tetragonal Ca₂Zn₄Ga₃Sn (P4̄m2); r²SCAN; real part of the dielectric function at 633 nm 0.08; imaginary part of the relative permittivity at 633 nm 22
tetragonal SrMgPt₂Sn (I4̄m2); r²SCAN; real part of the dielectric function at 633 nm -8.2; imaginary part of the relative permittivity at 633 nm 10
Mg3CoAl3Ge2 (P-62m); r²SCAN; real part of the dielectric function at 633 nm 16; imaginary part of the relative permittivity at 633 nm 29
Nb4Ni2N (Fd-3m); r²SCAN; real part of the dielectric function at 633 nm 3.7; imaginary part of the relative permittivity at 633 nm 25